{"formula": "amorphous HfO2 with 6.7 OH per nm²", "case": "recoil ejection of OH from the surface, COM kick to OH along the outward normal, 1 O-Hf bond to slab, group's O at depth 0.54 Å from topmost atom, A_cell = 1.19 nm², T = 0 K", "xc": "RPBE on r2SCAN geometries", "remark": "not checked against measurements; a learned potential made the glass", "frozen-atom removal energy (to take neutral OH far away with every atom frozen) [eV]": 5.51}
{"formula": "pristine (110) facet of GaAs", "case": "recoil ejection of As from the surface, momentum imparted along the outward normal to the topmost atom, As, held to the surface by 3 As-Ga bonds, 1.35 nm² surface cell at 0 K", "xc": "HSE06 on r2SCAN geometries", "remark": "not checked against measurements", "frozen-atom removal energy (to take neutral As far away with every atom frozen) [eV]": 5.70}